- monoclinic Nb-Mo compound Nb2Mo3(100) surface (C2/m, monoclinic), 6.5-Å-thick slab: PBEsol density of electronic states g(E) within roughly 0.2 eV on either side of the Fermi level 1.172 states/eV per atom
- SnGeSSe3, Al substituting for Ge in a sheet, 16.7% Al: PBEsol (remark: doubtful) WF 5.81 eV
- tetragonal LiBeAs (lithium beryllium arsenide) (P4/nmm, tetragonal), (001) face, 12.1-Å-thick slab: vdW-DF-C09 surface energy 0.55 J/m2
- monoclinic YTaO4 (yttrium tantalum oxide) (C2/m, monoclinic): PBE ⟨ε∞⟩ 4.037, static refractive index n(0) averaged over directions 2.009
- orthorhombic Ag-Cu-Au-Sn compound AgCuAu2Sn2(100) surface (Immm, orthorhombic), 4.1-Å-thick slab: PW91 density of electronic states g(E) within roughly 0.2 eV on either side of the Fermi level 0.344 states/eV per atom
- orthorhombic Ca-Ga compound CaGa(100) surface (Cmcm, orthorhombic), 7.9-Å-thick slab: PBEsol mean nearest-neighbour (NN) spacing 2.841 Å, film thickness t from the outermost nuclear positions 6.054 Å, minimum interatomic distance 2.585 Å
- rhombohedral YInCl2 (yttrium indium chloride) (R3m, rhombohedral), sheet, 2 ML: PBE+D3(BJ) mean nearest-neighbour (NN) spacing 2.748 Å, thickness between the outermost atoms 15.09 Å, average spacing between neighboring layers 9.045 Å
- tetragonal Cd2SiGeAs4 (I-4, tetragonal): LDA calculated HOMO-LUMO energy gap ΔEHL 0.035 eV
- 4H-SiC(10-10) surface (P63mc, hexagonal), H-capped slab of thickness 8.1 Å: HSE06@PBE calculated E_gap 3.77 eV; vs experimental value: bulk SiC (4H, P63mc): band gap 3.26 eV (indirect)
- 2H-WS2 (P63/mmc, hexagonal), neutral native tungsten interstitial (W_i), 24-atom supercell: LDA calculated HOMO-LUMO energy gap ΔEHL 0.000 eV
- vacancy-ordered double perovskite Cs2MoCl6(111) surface, 18.4-Å-thick slab: PBE density of electronic states g(E) within roughly 0.2 eV on either side of the Fermi level 0.781 states/eV per atom, spin polarisation near the Fermi level 100 %, largest single-site spin moment (m_max) 1.343 μ_B
- rhombohedral SnZnSSe (R3m, rhombohedral), sheet, layer count 1: LDA (remark: doubtful) electron affinity 3.96 eV